Formula & Symmetry & Case & Functional & Remark & Result \\
\hline
clean Co(0001) surface & - & reaction BuSH → SBu* + H* (by S-H scission; BuSH = butanethiol), in-plane cell area 0.84 nm² & optB88-vdW//r²SCAN+rVV10 & not checked against measurements & reaction energy (from the separated reactants to the adsorbed products) -2.39 eV \\
α-quartz silicon(IV) oxide & - & N_{O}–Mg_{Si} pair, charge +1, spin 1, about C1 symmetry, nucleus: O with 1 N at 1.25 Å and 1 Si at 1.83 Å, 1.25 Å from the atom with the most spin & HSE & - & isotropic ¹⁷O hyperfine coupling a -27.1 MHz; axial ¹⁷O hyperfine coupling b (A∥ = a + 2b) 21.9 MHz; quadrupole coupling eQVzz/h of ¹⁷O -10.9 MHz; field-gradient asymmetry η 0.30; net spin on the atom (in its Voronoi cell) 0.473 electrons; net s spin on the atom (in its PAW sphere) 0.009 electrons \\
cell of 16 MgO formula units in the NaCl structure with 4 Be substituting for Mg & - & one quasi-random cell, (001) film clamped to the lattice of TiN, space group P1, pseudocubic axes a ≤ b, single domain at 0 K and fixed strain & r²SCAN+rVV10 with PBEsol's Born charges and ε∞ & not checked against measurements; r2SCAN+rVV10 missed a lab check of how strain shifts anatase's soft mode; r2SCAN+rVV10 misses the rise in permittivity seen in real (Be,Mg)O films & polarization induced by 1 MV/cm (normal to the film, in the softer sense) 0.70 μC/cm²; energy density stored at 1 MV/cm (normal to the film, in the softer sense) 0.35 J/cm³ \\
diamond cubic elemental silicon & No. 227 & N_{Si}–Al_{Si} pair, charge 0, C3v symmetry, atom: the defect's Al, with 1 N and 3 Si as neighbours & r²SCAN & - & single-atom (Einstein) wavenumber (stiffest axis, with all other atoms held) 326 cm-1; single-atom (Einstein) wavenumber (middle axis, with all other atoms held) 324 cm-1; single-atom (Einstein) wavenumber (softest axis, with all other atoms held) 285 cm-1 \\
Cp-covered Co/Si-terminated CoSi2(110) & - & slab cell with a surface area of 1.21 nm² & RPBE//rev-vdW-DF2 & not checked against measurements; a forced packing, past saturation & mean formation energy per adsorbate (4.9 per nm², against CH4(g) and H2(g)) 8.14 eV \\
hexagonal TaN (tantalum(III) nitride) & No. 187 & interstitial molybdenum (Mo_{i}) diffusion & r²SCAN & - & Bader charge of Mo (at the transition state) 0.13 e; magnetic moment of Mo (at the transition state) 0.0 μB; relaxation volume (at the transition state) 25.1 Å³; shortest Mo-N distance (at the transition state) 1.99 Å; shortest Mo-Ta distance (at the transition state) 2.11 Å \\
a-In–Ga–Zn–O with cation ratio In:Ga:Zn = 1:1:4 & - & O atom (bonded to 2 Ga and 1 Zn; 2.75 Å from the defect) at an O vacancy (charge +2; the missing O was bonded to 1 In, 1 Ga and 1 Zn; nearest metals In at 2.3 Å, Zn at 2.5 Å, Ga at 2.7 Å, In at 3.4 Å and In at 3.5 Å) & r²SCAN & not checked against measurements; a learned potential made the glass; without the cell's charged background, about 0.2 eV higher per unit of positive charge; with the core hole its sign may differ & initial-state O 1s binding-energy shift (relative to its element's mean in the defect-free film) 0.35 eV; initial-state O 1s binding-energy shift (relative to the same atom without the defect) 0.35 eV \\
the reaction TaHF4* → TaF4* + H* on Al-terminated Al3Ta(110) & - & - & harmonic transition-state theory on r²SCAN+rVV10//rev-vdW-DF2 & the same calculation in rev-vdW-DF2 missed its lab check on barriers & log10 of the forward rate constant in s⁻¹ (200 °C) 10.1; log10 of the forward rate constant in s⁻¹ (300 °C) 10.7; log10 of the forward rate constant in s⁻¹ (400 °C) 11.1; log10 of the backward rate constant in s⁻¹ (300 °C, per site at unit coverages) 12.8 \\